Simulation summary

Calculations on Y5CS4 (space group I4/m) with r2SCAN+rVV10 yield a net magnetic moment of 0.00 μB/atom.